Computed values

r2SCAN+rVV10 gives a Zr2Se (100) [Pnnm]/ZnS (110) [F-43m] junction a d_min (film–substrate) of 2.52 Å and an interface dipole (ID) of -0.501 eV.

r2SCAN+rVV10 with HSE06 band edges gives the KZnF3 (100) [Pm-3m]/CuI (110) [F-43m] heterointerface a band offset VBM(KZnF3) − VBM(CuI) of -2.89 eV and a band offset CBM(KZnF3) − CBM(CuI) of 0.933 eV.

HSE06 with spin–orbit coupling predicts that an In0.0625Al0.625Ga0.3125As0.9375P0.0625/InP heterostructure, pseudomorphic on In0.5Ga0.5As(001) has a band offset CBM(InP) − CBM(In0.0625Al0.625Ga0.3125As0.9375P0.0625) of -0.484 eV, a band offset VBM(In0.0625Al0.625Ga0.3125As0.9375P0.0625) − VBM(InP) of 0.256 eV, a theoretical band gap E_g of In0.0625Al0.625Ga0.3125As0.9375P0.0625 of 1.62 eV and a theoretical band gap E_g of InP of 1.39 eV.

r2SCAN predicts that Hf2IrZn (Fm-3m, #225) (partner: sapphire(0001)) has a work of adhesion on sapphire(0001) (r2SCAN) of 3.35 J/m^2.

r2SCAN+rVV10 with HSE06 band edges gives the Li3PO4 (101) [Pnma]/LiRhO2 (10-14) [R-3m] heterointerface a band offset VBM(Li3PO4) − VBM(LiRhO2) of -2.78 eV and a band offset CBM(Li3PO4) − CBM(LiRhO2) of 1.80 eV.

PBEsol predicts that Ba2BN2F (R-3m, #166) has a mean atomic volume of 20.3 Å3/atom.

r2SCAN+rVV10 predicts that a CaO (100) [Fm-3m]/HfO2 (11-1) [P21/c] junction has a work per unit area to separate the interface into two free surfaces of 1.06 J/m^2, a d_min (film–substrate) of 2.09 Å and an interface dipole (ID) of -1.68 eV.

r2SCAN gives MnTi3N4 (Pm-3m, #221) a magnetic moment per atom of 0.44 Bohr magnetons per atom.

r2SCAN+rVV10 with HSE06 band edges predicts that Mo2C (010) [Pbcn] on top of GeO2 (110) [P42/mnm] (remark: this method failed a lab check: a barrier's change between two metals on one substrate) has an electron Schottky barrier of 0.588 eV and a hole Schottky barrier of 3.16 eV.

a dielectric-dependent hybrid with spin–orbit coupling gives a β-Al0.5In0.25Ga1.25O3/β-(Al0.25Ga0.75)2O3 heterostructure, pseudomorphic on β-Ga2O3(−201) a band offset CBM(β-(Al0.25Ga0.75)2O3) − CBM(β-Al0.5In0.25Ga1.25O3) of 0.0614 eV, a theoretical band gap E_g of β-Al0.5In0.25Ga1.25O3 of 5.18 eV and a theoretical band gap E_g of β-(Al0.25Ga0.75)2O3 of 5.41 eV.

r2SCAN+rVV10 with HSE06 band edges predicts that 1L GeSe contacted by Sb (01-12) (remark: this method failed a lab check: a barrier's change between two contacts, against spectra) has an electron Schottky barrier of 1.02 eV and a hole Schottky barrier of 0.847 eV.

r2SCAN+rVV10 predicts that a LaH2 (111) [Fm-3m]/MgO (100) [Fm-3m] junction has a d_min (film–substrate) of 2.11 Å and an interface dipole (ID) of 0.539 eV.